Computed values

Q: What does DFT (r2SCAN) give for YAuAl4Si2 in R-3m?
A: The real part of the relative permittivity at 633 nm is 14 and the dielectric loss factor ε″ at 633 nm wavelength is 20.

Task: estimate the DFT (r2SCAN) result for YPd3B in P4mm.
Answer: real part of the relative permittivity at 633 nm -1.5 and dielectric loss factor ε″ at 633 nm wavelength 22

Task: estimate the DFT (r2SCAN) result for Fe2RhCu in I4/mmm.
Answer: real part of the relative permittivity at 633 nm -6.9 and dielectric loss factor ε″ at 633 nm wavelength 23

Q: What does DFT (r2SCAN) give for RhPd2Sb4 in C2/m?
A: The real part of the relative permittivity at 633 nm is -5.2 and the dielectric loss factor ε″ at 633 nm wavelength is 21.

Q: What does DFT (r2SCAN) give for LaZn2Al in Cmcm?
A: The real part of the relative permittivity at 633 nm is -2.2 and the dielectric loss factor ε″ at 633 nm wavelength is 31.

Q: What does DFT (r2SCAN) give for Pd2Au3Zn4 in C2/m?
A: The real part of the relative permittivity at 633 nm is -15 and the dielectric loss factor ε″ at 633 nm wavelength is 10.

Q: What does DFT (r2SCAN) give for Y3Mg3Pd2Pt in P-62m?
A: The real part of the relative permittivity at 633 nm is -7.5 and the dielectric loss factor ε″ at 633 nm wavelength is 14.

Task: estimate the DFT (r2SCAN) result for Sc6In2CO in Fm-3m.
Answer: real part of the relative permittivity at 633 nm 5.2 and dielectric loss factor ε″ at 633 nm wavelength 22

Task: estimate the DFT (r2SCAN) result for CaLaIr in Pnma.
Answer: real part of the relative permittivity at 633 nm 7.9 and dielectric loss factor ε″ at 633 nm wavelength 11

Task: estimate the DFT (r2SCAN) result for YTi2Ru3 in P4/mmm.
Answer: real part of the relative permittivity at 633 nm 9.0 and dielectric loss factor ε″ at 633 nm wavelength 35

Q: What does DFT (r2SCAN) give for TaNb12Sn3 in Pmmm?
A: The real part of the relative permittivity at 633 nm is -3.1 and the dielectric loss factor ε″ at 633 nm wavelength is 26.

Q: What does DFT (r2SCAN) give for Ca2RuPt3Si4 in P-4m2?
A: The real part of the relative permittivity at 633 nm is -3.8 and the dielectric loss factor ε″ at 633 nm wavelength is 20.